Computed values

When the V_Al (q = 0) defect (next to 4 P) in Ga₃Al₃P₄As₂ (Cm, monoclinic) (calculated in a cell of 36 atoms) is calculated with TM (remark: doubtful: the moment doesn't fit the electron count, so bands are partly filled on this k-mesh), the net μ_spin per cell is 1.222 Bohr magnetons and the highest spin magnetic moment among all atomic sites is 0.253 Bohr magnetons. When a neutral Sb vacancy in a sheet of SbTeCl (36-atom cell) is calculated with DFT-LDA, the net μ_spin per cell is 0.975 Bohr magnetons and the highest spin magnetic moment among all atomic sites is 0.328 Bohr magnetons. When the Ta_Hf defect in MnHfF₆ (Fm3̄m, cubic) (1 of 4 replaced) is calculated with DFT-LDA (remark: doubtful), the net μ_spin per cell is 19 Bohr magnetons and the highest spin magnetic moment among all atomic sites is 4.449 Bohr magnetons. We ran GGA-PBEsol on P substituting for O (site 1 of 2) in LuH2O2Cl (Pnma) (1 in 16) (remark: doubtful: the cell isn't fully relaxed) and found that its net μ_spin per cell is 1 Bohr magnetons and its highest spin magnetic moment among all atomic sites is 0.100 Bohr magnetons.